First-principles data

At the DFT (r2SCAN) level, an Y3Rh2Au3(10-10) slab [P-62m] shows a surface energy of 1.32 J/m².

At the r2SCAN+rVV10 level, the (110) surface of In2AlAs3 [I-4m2] shows a surface energy of 0.97 J/m².

At the r2SCAN+rVV10 level, the (001) surface of YTaGe [P4/nmm] shows a surface energy of 1.15 J/m².

At the DFT (r2SCAN) level, a CaMg2As2(0001) slab [P-3m1] shows a surface energy of 0.71 J/m².

At the DFT (r2SCAN) level, a CaBe8Cd7Sn16P32(210) slab [P-4] (remark: may be polar) shows a surface energy of 0.83 J/m².

At the r2SCAN+rVV10 level, an AgCuCdSiTe4(103) slab [I-4] shows a surface energy of 0.47 J/m².

At the r2SCAN+rVV10 level, a Tl2ZnSnTe4(110) slab [I-42m] shows a surface energy of 0.31 J/m².

According to DFT (r2SCAN), a MnAl2Si(111) slab [P4_2nm] (non-spin-polarized) (remark: may be polar) has a surface energy of 1.68 J/m².

According to DFT (r2SCAN), a H-lanthanum borate(11-2) slab has a surface energy of 0.81 J/m².

According to r2SCAN+rVV10, a RbSnS4(10-2) slab [P2_1/c] has a surface energy of 0.28 J/m².

At the DFT (r2SCAN) level, a La3IrGe2(201) slab [Pnma] shows a surface energy of 0.93 J/m².

According to DFT (r2SCAN), the (101) surface of LaZrPt [Pnma] has a surface energy of 1.06 J/m².